Calculated properties

When the (001) surface of LiBa2ReN4 (P21/m) (ending in Ba over LiN, from the bulk band edges) is calculated with HSE06, the electron affinity is 0.78 eV.

When Bi2(CO3)3(111) surface (I2_13) (terminated by 3 O over 3 O and BiC3O3, from the bulk band edges) is calculated with r²SCAN, the electron affinity is 3.16 eV.

We ran r²SCAN on Zn4P6N12Te(100) surface (I-43m) (terminated by a half layer of P over 2 Zn, from the bulk band edges) and found that its electron affinity is 1.53 eV.

When the (110) surface of ZrVO4 (C2/m) (ending in O over O and V, from the bulk band edges) is calculated with r2SCAN+U, the electron affinity is 4.22 eV.

We ran r²SCAN on AgPtGaO4(101) surface (Imma) (terminated by Ag over 3 O, from the bulk band edges) and found that its electron affinity is 5.16 eV.

When HgGa4As4Se(11-20) surface (R3m) (terminated by HgGa4As4Se over HgGa4As4Se, from the bulk band edges) is calculated with HSE06, the electron affinity is 4.35 eV.

We ran r²SCAN on Be2Sn2As3P(11-1) surface (C2) (terminated by As over Sn, from the bulk band edges) and found that its electron affinity is 4.19 eV.

When KLi2BO3(100) surface (Pnma) (terminated by K over O, from the bulk band edges) is calculated with r²SCAN, the electron affinity is -0.17 eV.

We ran r2SCAN+rVV10 on SrGa2Te4(010) surface (Cccm) (terminated by a half layer of Sr over Te, from the bulk band edges) and found that its electron affinity is 3.42 eV.

When the (2-10) surface of Ag(AsF6)2 (P-1) (ending in 2 F (out of Ag(AsF6)2) over AgAs2F10 (out of Ag(AsF6)2) and Ag(AsF6)2, from the bulk band edges) is calculated with HSE06, the electron affinity is 8.32 eV.

We ran r²SCAN on SrAlSiH(10-10) surface (P3m1) (terminated by Sr over Si, from the bulk band edges) and found that its electron affinity is 1.39 eV.

We ran r²SCAN on calcium ferrite-type CaAl2O4(101) surface (Pnma) (terminated by O (out of AlO) over a half layer of O, Al (out of AlO) and Ca, from the bulk band edges) and found that its electron affinity is 2.28 eV.

When Cu2CdSnSeS3(010) surface (Cm) (terminated by a half layer of CuS over CuS, from the bulk band edges) is calculated with r²SCAN, the electron affinity is 5.40 eV.

We ran r²SCAN on the (111) surface of monoclinic AlNbO4 (C2/m) (ending in O over NbO and Al, from the bulk band edges) and found that its electron affinity is 4.11 eV.

We ran HSE06 on Zn3BeTe4(110) surface (I-42m) (terminated by ZnBeTe2 over Te, from the bulk band edges) and found that its electron affinity is 2.89 eV.

We ran HSE06 on BiTiSbO6(0001) surface (P-31c) (terminated by a half layer of Bi over 3 O, from the bulk band edges) and found that its electron affinity is 2.69 eV.

We ran HSE06 on La2ScCrS6(001) surface (P2_1/c) (terminated by a half layer of La2S2 over 2 S, ScCr, 2 S and La2S2, from the bulk band edges) and found that its electron affinity is 3.23 eV.

When MgCdSn2P4(110) surface (I-4) (terminated by CdSnP2 over MgSnP2, from the bulk band edges) is calculated with r2SCAN+rVV10, the electron affinity is 4.29 eV.

When BiIn3S6(10-1) surface (P2_1/m) (terminated by S over S and In, from the bulk band edges) is calculated with r2SCAN+rVV10, the electron affinity is 4.91 eV.

We ran HSE06 on Ca3CuIrO6(110) surface (C2/c) (terminated by CaO over O, from the bulk band edges) and found that its electron affinity is 2.97 eV.

When KBrO4(100) surface (Pnma) (terminated by O (out of 3 O) over Br, 2 O (out of 3 O), K, O, O, K and 3 O, from the bulk band edges) is calculated with HSE06, the electron affinity is 4.26 eV.

We ran r²SCAN on the (131) surface of Sc2Se3 (C2/m) (ending in Sc2Se3 over Sc2Se3, from the bulk band edges) and found that its electron affinity is 4.50 eV.

We ran r²SCAN on Bi2Cu2O2TeSe(102) surface (P4mm) (terminated by O over Cu and Te, from the bulk band edges) and found that its electron affinity is 4.19 eV.

We ran HSE06 on the (010) surface of BaSrLaBiO6 (P-1) (ending in O over O and Sr, from the bulk band edges) and found that its electron affinity is 3.11 eV.